Computed values

Task: estimate the SevenNet-l3i5 (machine-learned potential) result for Mg2CdZnO4 in Pm.
Answer: bulk modulus B 111 GPa